Computed values

A P atom (bonded to 3 C, and to Cu of the surface) of intact adsorbed PMe3 on clean Cu(111) surface (surface coverage 1.14 nm⁻²) was studied in RPBE ΔSCF on r²SCAN+rVV10 geometries (remark: not checked against measurements), where its core-level P 2p3/2 binding-energy shift (relative to P bonded to 3 C in gaseous PMe3, after adding the adsorbate-free surface's work function) equals -0.28 eV.